DFT results

Measurements on MgAuSn (F-43m) find a = 6.41 Å (filled zinc blende type). Calculations on half-Heusler MgAuSn in F$\bar{4}$3m, #216 with GGA-PBEsol yield a ρ$_{calc}$ of 8.550 g/cc, an average nearest-neighbor distance ⟨d$_{NN}$⟩ of 2.778 Å, a cell length a of 6.416 Å and a mean distance between the gold site and the 8 closest atoms of 2.778 Å.
With DFT-LDA, we obtain for Ti$_3$AlC$_2$ MAX phase (+2% uniaxial strain along [11-20]) a near-Fermi-level density of states (DOS, window half-width ≈ 0.4 eV) of 0.328 states/eV per atom.
Calculations on Zr$_5$CuSn$_3$ in P6$_3$/mcm, #193 (-1.5% uniaxial strain along [0001]) with r²SCAN yield a calculated band-gap energy of 0.00 eV.
When GaN (P63mc) is measured, the electronic permittivity is 5.35. Calculations on GaN in P6$_3$/mmc, #194 with PBE+D3(BJ) yield an average high-frequency dielectric constant of 9.322.
Calculations on a two-dimensional structure of W$_3$Se$_5$S (+0.5% biaxial strain in its plane) with HSE06@PBE yield a calculated direct band gap of 2.203 eV.
With LAK, we obtain for MgSiPAs in R3m, #160 an average volume per atom of 22.8 A^3/atom.
With GGA-PBE, we obtain for Li$_6$ZnO$_4$ in P4$_2$/nmc, #137 a m$_e$* of 0.58 m₀.
Calculations on Cs2PdI6 in I4/mmm with PET-OMat-S (machine-learned potential) yield an average volume per atom of 44.6 A^3/atom.
Calculations on Al$_2$NP in P3m1, #156 (-4.5% biaxial strain in the (0001) plane, other dimensions held) with r²SCAN yield an E(ε) − E(0) of 60.35 meV/atom and an average in-plane normal stress (+ tensile, − compressive) of -15.70 GPa.
With PBE+D4, we obtain for ordered Cs$_{0.5}$Na$_{1.5}$S in C2/m, #12 (remark: doubtful: it includes the strain energy of another functional's geometry) a formation energy of -1.05 eV per atom.
Calculations on Cu$_2$CdSnO$_4$ in P$\bar{3}$m1, #164 (at 8 GPa) with r²SCAN yield a near-Fermi-level density of states (DOS, window half-width ≈ 0.2 eV) of 0.300 states/eV per atom, a spin polarization near the Fermi level of -66.03 % and a largest local magnetic moment (spin contribution) of 0.191 μB.
With GFN1-xTB (tight binding), we obtain for CGeSi$_{14}$ in P$\bar{4}$2m, #111 a softest optical mode frequency at q = 0 (negative if unstable) of 93.75 cm^-1.
Calculations on SrCr$_2$O$_5$ in C2/m, #12 with r²SCAN yield a magnetic moment of 0.50 Bohr magnetons per atom.
With PET-OMat-S (machine-learned potential), we obtain for WTi$_4$C$_5$ in R$\bar{3}$m, #166 (+3.6% uniaxial strain along [0001]) an E(ε) − E(0) of 16.13 meV/atom and a uniaxial stress σ (positive in tension) of 14.19 GPa.
Calculations on LaNdO3 in P3m1 (-1% biaxial strain in the (0001) plane) with SevenNet-0+D3(BJ) (machine-learned potential) yield an E(ε) − E(0) of 2.110 meV/atom and an average in-plane normal stress (+ tensile, − compressive) of -2.204 GPa.
Calculations on Mg$_2$GeSiN$_4$ in I$\bar{4}$, #82 (at 10 GPa) with GGA-PBEsol yield a low-frequency dielectric constant of 8.6.
With LDA+SOC, we obtain for Ta$_4$RuS$_8$ in P$\bar{3}$m1, #164 (-1.5% biaxial strain in the (0001) plane) a near-Fermi-level density of states (DOS, window half-width ≈ 0.4 eV) of 0.522 states/eV per atom.
With r²SCAN+D4, we obtain for Al4TeSeS2 in P3m1 (+3% uniaxial strain along [11-20]) a m$_e$* of 0.57 m₀.
Calculations on TiCr3Al2C2 in P3m1 (-2.4% uniaxial strain along [11-20]) with GGA-PBEsol yield a near-Fermi-level density of states (DOS, window half-width ≈ 0.2 eV) of 0.601 states/eV per atom, an E(ε) − E(0) of 7.133 meV/atom and a uniaxial stress σ (positive in tension) of -8.345 GPa.
Calculations on Hf$_5$N$_5$O$_2$ in C2/m, #12 with DFT-LDA (remark: doubtful: it includes the strain energy of another functional's geometry) yield a formation energy of -2.47 eV per atom.
With PET-OMAD-S (machine-learned potential), we obtain for β-SrSi2 in I41/amd (+0.75% biaxial strain in the (001) plane) an E(ε) − E(0) of 0.803 meV/atom and an average in-plane normal stress (+ tensile, − compressive) of 0.769 GPa.
With GGA-PBEsol, we obtain for Pb2CuTeO6 in I4/m, no. 87 (+1% biaxial strain in the (001) plane) a magnetic moment of 0.10 Bohr magnetons per atom.
Calculations on ordered TiGe$_{0.5}$Si$_{0.5}$ in P4/mmm, #123 (at 8 GPa) with GGA-PBE yield a cell length a of 2.766 Å, a unit-cell edge length c of 7.538 Å, a ρ$_{calc}$ of 5.659 g/cc and an average nearest-neighbor distance ⟨d$_{NN}$⟩ of 2.692 Å.
With GGA-PBE, we obtain for Mn$_5$Se$_8$ in C2/m, #12 an average volume per atom of 21.3 A^3/atom.